{"compound": "Ba2Al", "space_group": "I4/mmm, No. 139", "method": "r2SCAN", "lattice parameter a [Å]": 4.259, "c [Å]": 15.05}
{"compound": "HfZr3S4Se4", "space_group": "P3, No. 143", "system": "P-on-S substitution (PS) (next to 1 Hf and 2 Zr), 1 in every 12 substituted", "method": "rVV10", "remark": "doubtful", "substitutional energy [eV]": 2.4}
{"compound": "Hf3TiC2N2", "space_group": "P4/mmm", "system": "neutral C-on-N antisite, 32-atom cell, from the pure elements", "method": "PBEsol", "formation energy E_f [eV]": 1.8}
{"compound": "CoCu3", "space_group": "P-6m2, No. 187", "system": "(11-20) slab, film 6.2 angstroms in thickness", "method": "PBEsol", "E_vac − E_F [eV]": 4.6}
{"compound": "Sr2CoO2Br2", "space_group": "I4/mmm", "system": "Cl substituting for O, 1 in 10", "method": "r2SCAN+D3(BJ)", "density of states N(E) averaged over approximately E_F ± 0.4 eV [states/eV per atom]": 0.131, "spin polarization around the Fermi energy [%]": -60.97, "total magnetization of the cell [μB]": 13.16, "maximum spin magnetic moment on a single atom [μB]": 2.394}
{"compound": "Pd8AuZn2", "space_group": "Immm, No. 71", "system": "Ni-on-Zn substitution (NiZn), 1 in every 6 substituted", "method": "PBEsol", "substitutional energy [eV]": 1.7}
{"compound": "CoPtCu2", "space_group": "I4/mmm, No. 139", "system": "(100) slab, film 3.6 angstroms in thickness", "method": "r2SCAN", "E_vac − E_F [eV]": 4.8}
{"compound": "GeTe", "system": "neutral vacant Te site (VTe) in a sheet, supercell of 36 atoms, under germanium-rich conditions", "method": "PBEsol", "formation energy E_f [eV]": 1.7}
{"compound": "MgCd4HgS6", "space_group": "Cm, No. 8", "system": "neutral vacant S site (VS) (site 6 of 6), 36-atom supercell, referenced to the pure elements", "method": "r2SCAN+SOC", "remark": "doubtful: it includes the strain energy of another functional's geometry", "formation energy E_f [eV]": 3.1}
{"compound": "Ru3RhAl4", "space_group": "I4/mmm", "system": "(100) surface, 10.5 Å film", "method": "r2SCAN+D3(BJ)", "surface energy per unit area [J/m²]": 2.9}
{"compound": "Pb2Sn2SeTe3", "space_group": "C2/m, No. 12", "system": "(010) slab, film 11.1 angstroms in thickness", "method": "r2SCAN+rVV10", "remark": "doubtful: it includes the strain energy of another functional's geometry", "surface energy per unit area [J/m²]": 0.5}
{"compound": "ordered W0.5Mo0.5Ge2", "space_group": "P4/mmm, No. 123", "method": "PBEsol", "volume [Å3/atom]": 15}
{"compound": "Y3Cu4Si2", "space_group": "C2/m, No. 12", "method": "LDA", "E_f [eV/atom]": -0.5}
{"compound": "ordered ScAs0.5Sb0.5", "space_group": "R-3m, No. 166", "method": "PET-OMat-S (machine-learned potential)", "frequency of the lowest Γ-point optical mode (negative values denote imaginary frequencies) [cm^-1]": 134.1}
{"compound": "Ti5Al2CN2", "space_group": "R-3m, No. 166", "system": "Zr-on-Ti substitution (ZrTi) (next to 6 N), 1 in every 20 substituted", "method": "PET-MAD-S 1.6 (machine-learned potential)", "substitutional energy [eV]": 0.6}
{"compound": "Pb4Sn4Se3Te5", "space_group": "Cm, No. 8", "system": "neutral vacant Pb site (VPb) (site 1 of 3), 32-atom supercell, referenced to the pure elements", "method": "LDA", "formation energy E_f [eV]": 1.4}